First-principles data

Task: estimate the rev-vdW-DF2 result for the reaction hfac* + HI* → Hhfac* + I* on Ir(111) (Hhfac: hexafluoroacetylacetone (enol), hfac: hexafluoroacetylacetonate).
Answer: iodine-hydrogen distance in the activated complex (bond being broken) 1.70 Å, d_TS(O-H), forming bond 2.01 Å, imaginary frequency of the transition state (magnitude, rigid slab) 40 cm-1, net Bader charge of the adsorbate at the transition state -0.65 e and ZPE difference between transition state and initial state 0.00 eV

Task: estimate the HSE06 (partly with r2SCAN force constants) + T-matrix and Boltzmann transport result for Bi on Al's site in corundum (Al2O3) (neutral, 1e20 defects/cm³, 300 K, relaxation-time approximation) (remark: the same calculation in r2SCAN missed its lab check; may not be converged in the phonon mesh).
Answer: frequency below which phonons carry 50% of the heat 5.4 THz and MFP below which phonons contribute 50% of the lattice thermal conductivity 26 nm

Task: estimate the DD-RSH-CAM result for a F(O) center in polar orthorhombic hafnium(IV) oxide (Pca2_1) (substitutional site 4a, first coordination shell 3 × Hf and 1 × O, average site-to-neighbour distance 2.21 Å) (remark: this method missed its lab check).
Answer: highest stable defect charge state 1 e and lowest stable charge state q -1 e

Q: What does LDA give for lanthanum-doped wurtzite Al0.75Sc0.25N (8.33% of cation sites) (film orientation (0001), +1% biaxial strain, Al32Sc12La4N48 simulation cell, one quasi-random structure) (remark: not checked against measurements)?
A: The unit-cell parameter a is 3.304 Å and the lattice constant c is 4.968 Å.